When trigonal Ag₂BaS₂(101̄1)/cubic AlAs(110) is calculated with r²SCAN+rVV10, the work of separation is 0.54 J m-2, the shortest film–substrate distance is 2.27 Å and the interface dipole (ID) is -1.25 eV.
We ran r²SCAN+rVV10 on cubic Pd₃Sn(110)/cubic HfRu(110) and found that its work of separation is 3.78 J m-2, its shortest film–substrate distance is 2.58 Å and its ΔΦ (film relative to the substrate) is -0.16 eV.
When hexagonal YInO₃(101̄0)/cubic ScPtSb(100) is calculated with r²SCAN+rVV10, the work of separation is 1.94 J m-2, the shortest film–substrate distance is 1.91 Å and the interface dipole (ID) is -0.88 eV.
When the interface between Fe(110) and Mo₂N(101) is calculated with r²SCAN+rVV10 (remark: this method failed its lab check), the work of separation is 4.08 J m-2, the work of adhesion (capped at twice the metal surface energy) is 4.08 J m-2 and the Young contact angle θ_Y is 64 deg.